At the r²SCAN level, the (1 1 0) surface of Fe7Ga3 (#12) (film thickness 10.5 Å) shows a calculated band gap of 0.00 eV.

According to HSE, GeO10Sc4Si (#119) has a calculated band gap of 4.58 eV.

According to GW (G0W0 from HSE06), CaF6InNa (#143) has a calculated band gap of 8.68 eV.

At the r²SCAN+SOC level, the (110) surface of ZrAgZn2 (Fm-3m) (11.3 Å film) shows a calculated band gap of 0.00 eV.

According to HISS, the (1 0 0) surface of BaBiLi (#129) (film thickness 7.5 Å) has a calculated band gap of 1.27 eV.

According to HSE, BCCr4 (#97) has a calculated band gap of 0.00 eV.

According to vdW-DF-cx, NiPtW (#107) has a calculated band gap of 0.00 eV.

According to HSE12s, a (101) film of Ti3RuZn2 (about 9 Å thick ({310} on the underlying cubic axes), with Zr for the outermost Ti) has a calculated band gap of 0.00 eV.